Computed values

Calculations on CaCdPH [P6_3mc] (-1% biaxial strain parallel to (0001)) with TASK yield an electron band mass of 0.45 m₀.
Calculations on C2HCl5 [Pnma] (P = 1 GPa) with r2SCAN+D4 yield an electron band mass of 1.94 m₀.
Calculations on Ge2H6Zn [P2_1/c] with r2SCAN+D3(BJ) yield an electron band mass of 0.45 m₀.
With HSE06+D3, we obtain for CH4N2Se [P21212] (at 2 GPa) an electron band mass of 1.10 m₀.
Calculations on Mg2GeS4 [P-3m1] (fixed Mg2SiS4 cell) with TASK (remark: doubtful) yield an electron band mass of 0.40 m₀.
Calculations on Pb2CdS2Se [C2] with r2SCAN meta-GGA (remark: doubtful) yield an electron band mass of 0.25 m₀.
With GLLB-SC, we obtain for CuAlTe2 [I-42d] (-0.75% uniaxial strain along [001]) an electron band mass of 0.13 m₀.
Calculations on LiBiO2 [P4/nmm] with MGGAC yield an electron band mass of 0.24 m₀.
With DFT (PBEsol), we obtain for Mg2LaZnSb3 [P63/mmc] an electron band mass of 0.46 m₀.
With MGGAC, we obtain for ZrMoWO8 [Cm] (P = 12 GPa) an electron band mass of 2.71 m₀.
Calculations on C28H24N2O4S4 [P-1] (at 3 GPa) with rVV10 (remark: doubtful: the cell isn't fully relaxed) yield an electron band mass of 1.52 m₀.
With r2SCAN meta-GGA, we obtain for In2Al3N5 [C2/m] (-1% biaxial strain parallel to (001)) (remark: doubtful) an electron band mass of 0.36 m₀.
Calculations on Sr3Y2MoO9 [P-3m1] with DFT (PBEsol) yield an electron band mass of 0.78 m₀.
Calculations on Se2S [P21] (-1.2% biaxial strain in the (001) plane) with r2SCAN+D3(BJ) (remark: doubtful: it relaxed to a cell whose proportions differ from the given one's by over 8%) yield an electron band mass of 0.44 m₀.
With DFT-LDA, we obtain for Mg5HgS4Se2 [P3m1] (-3% biaxial strain parallel to (11-20)) an electron band mass of 0.20 m₀.
Calculations on C12H8AgN5O3 [C2] (P = 3 GPa) with r2SCAN+D3(BJ) yield an electron band mass of 1.87 m₀.
Calculations on β-SnSe [Cmcm] (+1.5% biaxial strain in the (001) plane) with AK13 yield an electron band mass of 0.25 m₀.
With DFT (PBEsol), we obtain for BaSrZrTiO6 [F-43m] (+4.5% uniaxial strain along [001]) an electron band mass of 0.61 m₀.
Calculations on LiNa2VSe4 [I-42m] with DFT-LDA yield an electron band mass of 1.00 m₀.
Calculations on Sr2AgO2Cl [R-3m] with r2SCAN meta-GGA yield an electron band mass of 0.68 m₀.
With rVV10, we obtain for xenon (Xe) [Im-3m] an electron band mass of 0.36 m₀.
With HSE06+D3, we obtain for C14H12Br4 [P-1] an electron band mass of 1.10 m₀.
Calculations on C22H18N4O6S2 [P21/c] (+1.5% uniaxial strain along [100], other dimensions held) with r2SCAN+D3(BJ) (remark: doubtful) yield an electron band mass of 5.34 m₀.
With vdW-DF, we obtain for Na2MgHgF6 [R3] (R3 site ordering, fraction of unlike pairs = 77%) an electron band mass of 0.66 m₀.